At the HSE06 ΔSCF on r2SCAN+rVV10 geometries level, a surface Hf atom (bonded to 6 O, and to O of the adsorbate; 1.0 Å below the adsorbate-free surface's top heavy atom) beside reacted acetylacetone (enol) (split into C5H7O2 (on Hf) and H (on O)) on HfO2(001) (monoclinic, hydroxylated, bridging OH at 7.6 nm⁻²) (surface coverage 0.95 nm⁻²) (remark: its lab check passed, but had no case like this; its calibration, in a metal, may not carry over; other products may be lower; less sure for a transition metal in a compound) shows a binding energy Eb of the hafnium 4f7/2 level with respect to the vacuum level of the surface without adsorbates (calibrated to one measured line) of 21.76 eV.